DFT results

* orthorhombic TiRuSi in Pnma: DFT-LDA average DOS within approximately ±0.4 eV of the Fermi level 0.598 states/eV per atom
* TiTa2RhAl8 in Pmm2: r2SCAN meta-GGA average DOS within approximately ±0.4 eV of the Fermi level 0.438 states/eV per atom
* cubic Ca8Pd in Fm-3m: DFT-LDA B0 26 GPa
* monoclinic SnCd3S4 in Pm: PET-OMat-S (machine-learned potential) lowest zone-centre optic mode frequency (negative when imaginary) 32.28 cm-1
* trigonal Hg3Zn5S7Se in P3m1: HSE06 hybrid DFT ΔEf -0.63 eV/atom
* monoclinic NaLa2TaO6 in P2_1/c, +4.5% shear strain between [010] and [001]: TASK theoretical band gap 5.22 eV
* cubic RuIr3 in Pm-3m: MS2 cell volume per atom 13.8 Å³ per atom
* C18H18Cl2N2O2 in P-1, -3% biaxial strain in the (010) plane, other dimensions held: rVV10 (remark: doubtful) reciprocal of the direction-averaged inverse hole effective mass 2.963 m0
* tetragonal Mg3Cu4Ga in I4/mmm: PBEsol+D3(BJ) (remark: doubtful: it includes the strain energy of another functional's geometry) ΔEf -0.12 eV/atom
* monoclinic PbCdF4 in C2/m, on the lattice of PbCuF4: DFT (PBEsol) isotropic aggregate VS 1.584 km/s, Debye temperature derived from elastic moduli 214.3 K
* monoclinic Ga4NAs3 in Cm, at 2.5 GPa: r2SCAN meta-GGA average DOS within approximately ±0.2 eV of the Fermi level 0.027 states/eV per atom
* trigonal Nb3TeS5 in P31m, on the lattice of Zr3TeS5: DFT-LDA average DOS within approximately ±0.2 eV of the Fermi level 0.865 states/eV per atom
* tetragonal NaGaSi in P4/nmm: MACE-MPA-0 (machine-learned potential) elastic stiffness constant C44 16.75 GPa, VRH Poisson's ratio 0.260, longitudinal sound velocity vl (polycrystalline) 4.079 km/s, isotropic aggregate VS 2.322 km/s, Debye temperature derived from elastic moduli 278.9 K
* rhombohedral HgSiCl6 in R-3: DFT-LDA theoretical smallest direct gap 1.772 eV
* trigonal Cd3Mg3S2Se4 in P3m1, -1% uniaxial strain along [11-20]: CAM-B3LYP theoretical smallest direct gap 4.847 eV
* Co3CuSe4S4 in C2/m, +4.5% shear strain between [010] and [100]: HSE06 hybrid DFT average DOS within approximately ±0.4 eV of the Fermi level 0.226 states/eV per atom, E(ε) − E(0) 3.420 meV atom⁻¹, τ 1.435 GPa